DFT results

Crystal  Symmetry  Case  Functional  Remark  Surface energy [J/m²]
(2 2 1)-oriented B2 RuTi surface  -  -  r2SCAN  -  3.08
(1 1 0)-oriented Rh7Mg surface  Fm-3m  -  r2SCAN  -  2.39
(1 1 0)-oriented BeAg2SiSe4 surface  I-4  -  r²SCAN+rVV10  -  0.68
(2 1 1)-oriented GaMnV6 surface  Pm-3  -  r2SCAN  -  2.61
(-1 1 2)-oriented ReCa4N4 surface  P-1  -  r2SCAN  -  0.66
(1 1 3)-oriented SnCd2Pm surface  P4/mmm  -  r2SCAN  -  0.81
Cd2Ir2O7  Fd-3m  (211) surface  r²SCAN+rVV10  -  1.82
CoSn  P63/mmc  (10-12) surface  r2SCAN  -  1.36
(0 0 1)-oriented Ta5Se2 surface  I4/mmm  -  r²SCAN+D4  -  0.20
(0 1 3)-oriented CuFe2Ge2 surface  Pmma  -  r2SCAN  -  1.52
(0 0 1)-oriented AlFeMn surface  P4/nmm  -  r2SCAN  -  2.02
YPd8Au2  C2/m  (100) surface  r2SCAN  -  1.57
(20-21)-oriented Al5Li surface  P6/mmm  -  r²SCAN+rVV10  -  0.76
(0 0 1)-oriented L10 AgPd surface  -  -  r2SCAN  -  1.41
MnGa2Se4  I-4  (103) surface  r2SCAN  -  0.54
(0 0 1)-oriented CNSOF5 surface  P-1  -  r²SCAN+rVV10  -  0.10
(1 1 0)-oriented Mn2YGeC surface  Cmcm  -  r2SCAN  -  1.90
(1 1 2)-oriented SnBe2SiAs4 surface  I-4  -  r²SCAN+rVV10  may be polar  1.16
(11-20)-oriented NiAs-type MnSb surface  P63/mmc  -  r2SCAN  -  0.92
(1 0 0)-oriented TiSc2O5 surface  Cmc21  -  r2SCAN  -  0.99
HfNb6Mo2  C2/m  (40-1) surface  r2SCAN  -  2.48
(2 0 1)-oriented Zr2Te surface  Pnma  -  r2SCAN  -  1.20
(1 3 0)-oriented GaNb3Si surface  Cmmm  -  r2SCAN  -  2.62
Sc3AlO  Pm-3m  (111) surface  r2SCAN  -  1.44